Task: estimate the GGA-PBE result for NaLi3H4 (Pmmm, orthorhombic) ((100) in-plane biaxial strain of +0.75%).
Answer: lowest Γ-point phonon frequency excluding acoustic modes (imaginary reported as negative) 161.3 cm^-1, orientationally averaged electronic relative permittivity εr,∞ 3.815 and direction-averaged n(0) 1.953